Computed values

| formula | space group | method | theoretical free-ion effective moment per f ion at 300 K [Bohr magnetons] |
|---|---|---|---|
| CeNiSi | I4₁md | the free ion's multiplets | 2.6 |